First-principles data

Task: estimate the harmonic transition-state theory on rev-vdW-DF2 result for the reaction Rh(CH2CHCH2)(CO)2* → Rh(CH2CHCH2)(CO)* + CO* on Si-terminated MnP-type RhSi(011) (axes b < a < c) precovered with 3.8 N(CH3)2 per nm² (lateral cell area: 1.58 nm²) (remark: this method missed its lab check on clean surfaces' barriers; may be too fast, as any rise to the separated fragments isn't counted).
Answer: base-10 logarithm of the forward reaction rate constant in s⁻¹ at 200 °C 4.3, base-10 logarithm of the forward reaction rate constant in s⁻¹ at 300 °C 5.9, base-10 logarithm of the forward reaction rate constant in s⁻¹ at 400 °C 7.0 and common logarithm of the reaction probability per surface collision from the gas phase at 300 °C, layer blocking not included 0.0

Q: What does r²SCAN+rVV10 give for the reaction Si-O + H2 → Si-H + H-O of one molecule with one Si-O bond in glassy SiO_x at x = 1.5 (Si44O66 structural model) (at one 1.66 Å bond picked for a low transition state, with the attacked Si bonded to 3 O and 1 Si, and the leaving O to 2 Si at an angle of 121° to the bond, with the molecule beside it, before it reacts) (remark: the glass is a bond-switching model)?
A: The Si–O distance for the scissile bond (attacked to departing atom) is 1.66 Å, the interatomic distance from the attacked Si center to the attacking H of the reacting molecule is 3.81 Å, the internuclear distance r between the attacking and transferred H atoms of the molecule is 0.75 Å and the distance between the leaving-group oxygen and the transferring hydrogen is 2.75 Å.

Task: estimate the harmonic transition-state theory on RPBE//rev-vdW-DF2 result for N(CH3)2* dissociation into CH3NCH2* and H* on Si-terminated Mo3Si(110) with 14.8 preadsorbed N atoms per nm² (lateral cell area: 1.35 nm²) (remark: the surface itself rearranges; the layer rearranges into a lower form than its reference; the layer has a lower arrangement that the search missed; counts from the reactant's rearranged layer; may include a further rebuilding of the surface).
Answer: base-10 logarithm of the forward reaction rate constant in s⁻¹ at 200 °C -0.2, base-10 logarithm of the forward reaction rate constant in s⁻¹ at 300 °C 2.0 and base-10 logarithm of the forward reaction rate constant in s⁻¹ at 400 °C 3.6

Q: What does r²SCAN+rVV10 give for the reaction AsH3(g) → AsH2* + H* (dissociative adsorption) at two atoms of one trimer (bare As and bare As) on bare InAs(111)B surface in its (2×2) phase (lateral cell area of 1.92 nm²) (remark: not checked against measurements)?
A: The E_ads of the unreacted molecule (negative = bound) is -0.28 eV.

Task: estimate the r2SCAN meta-GGA result for a complex of carbon incorporated on the oxygen sublattice and lanthanum incorporated on the hafnium sublattice in monoclinic HfO2 (P21/c) (charge state +3, at the O site coordinated by 3 Hf at 2.04–2.14 Å) (remark: such values missed their lab check).
Answer: initial-state shift in O 1s core-electron binding energy (ΔCEBE) from its perfect-crystal value, for a single atom 2.0 Å from the defect center 3.61 eV, initial-state O 1s core-level binding-energy shift relative to the perfect crystal (single atom 2.5 Å from the defect center, lower value of the 2 inequivalent sites at that distance) 0.51 eV, initial-state O 1s core-level shift (CLS, binding-energy scale) from pristine bulk for one atom in the shell 2.5 Å from the defect center, higher in value of the shell's 2 site classes 0.65 eV, initial-state shift in O 1s core-electron binding energy (ΔCEBE) from its perfect-crystal value, for a single atom 2.6 Å from the defect center 0.98 eV, initial-state shift in O 1s core-electron binding energy (ΔCEBE) from its perfect-crystal value, for a single atom 2.7 Å from the defect center 0.96 eV and initial-state O 1s core-level binding energy shift relative to pristine bulk for an atom 2.9 Å from the defect center (3rd highest value among 3 inequivalent site types at that distance) 0.32 eV

Task: estimate the r2SCAN meta-GGA result for heavily tin-doped GaN (P63mc, 2.78% of the nitrogen replaced, 1.2×10²¹ dopant atoms/cm³) (periodic dopants in charge state q = 0, undoped lattice parameters from r2SCAN, w/o SOC) (remark: not checked against measurements).
Answer: calculated mean energy of the second-lowest minority-spin Sn p level in the gap (above the valence band edge) 1.94 eV, calculated bottom of the second-lowest minority-spin Sn p level in the gap (above the valence band edge) 1.77 eV, calculated top of the second-lowest minority-spin Sn p level in the gap (above the valence band edge) 2.20 eV, filling of the second-lowest minority-spin Sn p level in the gap 31 % and share on Sn of the second-lowest minority-spin Sn p level in the gap 34 %

Task: estimate the RPBE//r²SCAN+rVV10 result for the reaction Ni* + Htfac(g) → Ni(tfac)(g) + 0.5 H2(g) (tfac = trifluoroacetylacetonate) at the added Ni atom (originally bonded to 3 Ni) on adatom on Ni(111) (A = 1.30 nm² per surface cell) (remark: not checked against measurements).
Answer: net reaction energy per atom removed 1.09 eV

Task: estimate the r²SCAN+rVV10 result for an F atom (bonded to 2 W of the surface; one of 2 alike) of reacted SF4 (split into S (on W) and 4 × F (on W)) on adsorbate-free W (110) facet (coverage 0.88 × 10¹⁴ cm⁻²) (remark: other products may be lower).
Answer: minimum F–W bond distance to the substrate 2.11 Å, longest adsorbate–surface F–W bond 2.12 Å and Δz above the uppermost heavy atom of the adsorbate-free surface 1.6 Å

Task: estimate the B2GP-PLYP-D3(BJ)//ωB97X-D3(BJ) result for the gas-phase dissociative electron attachment e⁻ + HfCl4(NCMe) → HfCl3(NCMe) + Cl⁻ (NCMe: acetonitrile) (remark: not checked against measurements).
Answer: reaction threshold energy from thermochemistry at 0 K 1.14 eV

Q: What does DD-PBE0 on HSE06 geometries give for gallium incorporated on the silicon sublattice in 4H-SiC (4H polytype, charge 0, spin 1/2, on the hexagonal site of Si, about C1 symmetry, nucleus: C with 4 Si at 1.89 to 1.90 Å, 6.27 Å from the atom with the most spin)?
A: The ¹³C isotropic hyperfine parameter a_iso is 4.64 MHz, the dipolar ¹³C hyperfine coupling constant T (A∥ = a_iso + 2T) is 6.74 MHz and the local spin population from Voronoi analysis is 0.059 electrons.

Task: estimate the transition-state theory on RPBE//r²SCAN+rVV10 result for the etch step *InCl2 + Cl2(g) → *InCl2-Cl + Cl (on 1 P), where Cl is shared with In (Cl2 splitting its Cl-Cl bond; once the site has reacted with 2 Cl2) on clean InP(110) (A = 1.47 nm² per surface cell) (remark: not checked against measurements; a barrierless path may exist; a higher saddle may lie on the way; a lower path may exist; the reference surface relaxed to a lower form; the saddle covers only a later part of the step).
Answer: log10 of the first-order rate constant for the step from the initial state, in s⁻¹, at 25 °C 1.4, log10 of the first-order rate constant for the step from the initial state, in s⁻¹, at 250 °C 6.1 and log10 of the first-order rate constant for the step from the initial state, in s⁻¹, at 600 °C 8.6

Task: estimate the GGA-PBEsol result for a SrTiO3-based perovskite alloy with 2 Na on the Sr sublattice and 2 Nb on the Ti sublattice per 8 formula units (single quasirandom supercell with P1 symmetry at zero stress, pseudocubic axes a, b, c from shortest to longest) (remark: not checked against measurements; functionals give different space groups; the cell is polar, so this may be a frozen ferroelectric's response; omits the quantum motion that keeps real SrTiO3 non-polar; includes local shifts around the defects).
Answer: polarization estimated from nominal ionic charges 16.6 μC/cm²

Q: What does r²SCAN+rVV10 give for an N atom (in a molecule with no bond to the surface; bonded to 2 N; accepting an H bond from O) of intact adsorbed benzotriazole on SiO2(101) (α-cristobalite, OSiMe3: 2.4 nm⁻², OH: 2.4 nm⁻²) (coverage 0.61 × 10¹⁴ cm⁻²) (remark: one of several forms of this termination)?
A: The d_min(N–N) is 1.29 Å, the maximum N–N bond length is 1.35 Å, the H···A hydrogen-bond length (accepted from O) is 1.75 Å and the Δz above the uppermost heavy atom of the adsorbate-free surface is -1.2 Å.

Task: estimate the r²SCAN+rVV10 result for EtOH adsorbate on bare GaSb(110) (molecular adsorption, coverage 0.63 nm⁻²).
Answer: net charge of the adsorbed species by Bader partitioning 0.00 e and vacuum-level change caused by the adsorbate -0.49 eV

Task: estimate the RPBE ΔSCF on r²SCAN+rVV10 geometries result for a C atom (bonded to H and 2 C, and to 2 Ta of the surface; one of 5 alike) of intact adsorbed aniline on bare Ta(110) (coverage 0.81 per nm²) (remark: not checked against measurements).
Answer: core-level C 1s binding-energy shift (relative to C bonded to H and 2 C in gaseous aniline, a mean over 5 such atoms, after adding the adsorbate-free surface's work function) -0.01 eV

Task: estimate the HSE06 ΔSCF on r²SCAN+rVV10 geometries result for a C atom (in C2H6In; bonded to 3 H and In; one of 2 alike) of reacted InMe3 (split into C2H6In (on O) and CH3 (on Al)) on clean a-Al2O3 slab (coverage 0.90 × 10¹⁴ cm⁻²) (remark: not checked against measurements; one small patch, and a learned potential made the glass; other products may be lower).
Answer: ΔE_B(C 1s) relative to gas-phase TMIn (C bound to 3 H and In) 0.04 eV

Task: estimate the r²SCAN on r²SCAN+rVV10 geometries result for the reaction Sn-O + NH3 → Sn-NH2 + H-O of one molecule with one Sn-O bond in vitreous SnO2 (attack at the Sn of one SnO6 unit, on a typical 2.12 Å bond whose leaving O is shared by 4 Sn at 95°, 100° and 117° to it) (remark: not checked against measurements; a learned potential made the glass; other bonds change too; the search is unsure in glasses with a metal).
Answer: energy of the pre-reaction complex relative to the gas-phase molecule and the bare glass 2.08 eV

Q: What does DD-r²SCAN give for rhodium incorporated on the titanium sublattice in tetragonal SrTiO3 (μ_tot(q = +2) = 3 μB, μ_tot(q = +1) = 2 μB) (remark: the carrier changes its orbital on the way; depends on the cell's size; may include a distortion of the host itself; from an extrapolated curve; such barriers missed their lab check, and real ones can be far lower)?
A: The classical barrier for electron capture at charge state +2 (configuration-coordinate diagram) is 1.53 eV.

Q: What does rev-vdW-DF2 give for CH2NCCH adsorbed on the Al/Cu-terminated (001) surface of η2-CuAl, indexed with b < c < a (remark: this method missed its lab check)?
A: The energy of adsorption (negative = exothermic) is -3.49 eV and the E_form (ref. CH4(g), NH3(g), H2(g)) is 3.75 eV.

Q: What does LC-ωPBE-D3(BJ)/SMD//B3LYP-D4 give for the reaction SiF3(SiH2PH2) + H2O2 → SiF3(OSiH2PH2) + H2O in aqueous solution (purely implicit solvation in pure water, undissociated molecules at 1 M) (remark: checked against only a few measurements)?
A: The Gibbs free energy of reaction at 25 °C is -526.0 kJ mol⁻¹.

Task: estimate the HSE06 hybrid DFT result for a complex of fluorine incorporated on the nitrogen sublattice and zinc incorporated on the gallium sublattice in hexagonal GaN (lowest-energy configuration for each charge state) (remark: not checked against measurements).
Answer: min eig(P_ij), elastic dipole tensor, q = -1, E_F − E_VBM = 0 (positive for expansion) 0.3 eV, middle eigenvalue of the elastic dipole tensor, charge state -1, E_F at the valence band maximum (positive for lattice expansion) 9.1 eV and elastic dipole tensor, max. principal value (q = -1, E_F at VBM, > 0 for expansion) 15.1 eV

Task: estimate the r²SCAN ΔSCF on HSE06 geometries result for a Si atom (bonded to 1 F at 1.57 Å and 3 O at 1.59 to 1.61 Å; bonded to the added F; 3.7 Å into the amorphous SiO2 from the interface) at an O vacancy with added 2 F (charge 0; 5.3 Å into the amorphous SiO2 from the interface) in a stack of amorphous SiO2 on an amorphous InGaZnO4 substrate (structural model 2) (remark: atoms' shifts narrowly missed their lab check; one small model of the interface; the frozen core made Si's shifts 12% too large in test molecules).
Answer: Si 2p CLS vs. mean BE inside defect-free a-SiO2 0.11 eV

Q: What does r2SCAN meta-GGA give for N1 Nb1 (Fm-3m) (sheared along [1-10] on (110) with all other stress components relaxed to a constant 2 GPa hydrostatic tension, stress and strain in excess of their hydrostatic values) (remark: in r2SCAN the structure is unstable, or nearly so, even before it's strained)?
A: The length of the most stretched Nb–N bond at 0% shear strain is 2.210 Å, the length of the most stretched Nb–N bond at 1.4% shear strain is 2.226 Å, the length of the most stretched Nb–N bond at 3.5% shear strain is 2.252 Å, the length of the most stretched Nb–N bond at 7% shear strain is 2.299 Å, the length of the most stretched Nb–N bond at 10.5% shear strain is 2.353 Å and the length of the most stretched Nb–N bond at 14% shear strain is 2.413 Å.

Q: What does HSE06 (partly with r²SCAN force constants) + T-matrix and Boltzmann transport give for iridium incorporated on the indium sublattice in bixbyite In2O3 (S6 In site, charge state +1, 1 unpaired electron, phonon scattering by free carriers neglected, 1e20 cm⁻³ defects, 300 K, relaxation-time approximation) (remark: the same calculation in r2SCAN missed its lab check on dopants that give free carriers; the defect's scattering is probably a little low; leaves out scattering by the defect's spin or reorientation)?
A: The frequency below which phonons contribute 50% of κ_L is 1.5 THz and the phonon mean free path (MFP) at which cumulative κ reaches 50% of the total is 120 nm.

Task: estimate the GGA-PBEsol result for Ge,Ce-codoped polar orthorhombic Hf0.5Zr0.5O2 (Pca2₁) with 3.12% Ge and 3.12% Ce on the cation sites (no applied stress, Hf15Zr15GeCeO64 quasirandom supercell (one configuration), homogeneous reversal via polar-spacer layer interchange) (remark: not checked against measurements).
Answer: reaction energy of polarization switching, E_final − E_initial, without dopant rearrangement 1.9 meV per formula unit and spontaneous polarisation along c, taken as half the switched charge 49.4 μC/cm²

Task: estimate the RPA@PBEsol on r²SCAN+rVV10 geometries result for SnSSe (S-Sn-Se from the top) on SnSe2 in the AbC BcA stacking (anion positions in capital letters, lowest plane first, strained to remove the lattice mismatch) (remark: not checked against measurements; sensitive to the layer spacing, which this method didn't relax).
Answer: total energy referenced to the AbC AbC stacking order 3.26 meV per unit cell

Task: estimate the PBEsol on HSE06 geometries result for a complex of zinc incorporated on the gallium sublattice and an arsenic monovacancy in ZB GaAs (charge -1, spin 1/2, about Cs symmetry, nucleus: Ga with 3 As at 2.51 to 2.64 Å and 1 Ga at 2.88 Å, 3.55 Å from the atom with the most spin, mean of 2 alike) (remark: this charge is never the stable one; the isotropic part lacks core polarization).
Answer: A_iso(⁶⁹Ga) 221 MHz and Ga-69 dipolar hyperfine constant A_dip (A∥ = A_iso + 2A_dip) 6.21 MHz

Q: What does r²SCAN+rVV10 give for the band of the Ge-Si stretch of SiH bonded to two Cl and Ge (one mode per cell) at the reacting site after the step SiHCl3(g) → SiHCl2* + Cl* (at two bonded surface atoms (bare Ge and bare Ge)) on Si(110) surface with all other sites capped by H (A_cell = 1.3 nm²) (remark: not checked against measurements; the product may have lower forms)?
A: The surface-normal component of the infrared intensity per cell is 0.0 km/mol.

Q: What does ωB97M-V/SMD//B3LYP-D4 give for the reaction in which H2O2 in water oxidizes the germanium–silicon bond of the SiGe model cluster Ge(SiH3)(OH)2-SiH3 (1 extra explicit H2O, 1 M etchant, multistep oxidation) (remark: this method missed its lab check; no saddle was found, so a constrained structure stands in for it; in ωB97M-V/SMD it lies below a neighboring minimum, so is no barrier from that side)?
A: The relative free energy of TS2 at 25 °C (Ge-Si cleavage, separated reactants taken as zero) is 87.5 kJ mol⁻¹.

Q: What does rev-vdW-DF2 give for the band of the Mg-N stretch of N bonded to two C and Mg (mixed with the skeletal bend at N bonded to two C and Mg; motion of the slab's own bonds; one mode per cell) at the reacting site after the step SiMe3(NMe2) → SiMe3* + NMe2* on bare MgO(100) (A_cell = 1.4 nm²) (remark: the product may have lower forms)?
A: The average bond length for the stretching mode is 2.077 Å.

Q: What does HSE06 hybrid DFT give for palladium incorporated on the gallium sublattice in beta-Ga2O3 (Ga site surrounded by 6 O atoms averaging 2.00 Å away, m_tot(q = +1) = 0 μB, m_tot(q = 0) = 1 μB) (remark: the host also self-traps holes; such values missed their lab check)?
A: The luminescence band width at 0 K for capture of a hole by the defect with charge 0 is 0.57 eV.

Q: What does r²SCAN ΔSCF give for an In atom (neighbours O at 2.02, 2.05, 2.07 and 2.16 Å; nearest metal Zn at 2.84 Å; 2.59 Å from the defect) at an O vacancy (charge +2; the missing O was bonded to 3 In and 1 Zn; nearest metals In at 2.5 Å, In at 2.6 Å, Zn at 2.7 Å, In at 2.9 Å and In at 3.4 Å) in amorphous 3:1:1 indium-gallium-zinc oxide (remark: not checked against measurements; a learned potential made the glass; without the cell's charged background, about 0.2 eV higher per unit of positive charge)?
A: The In 3d BE shift vs. mean In BE of the defect-free film is 0.50 eV.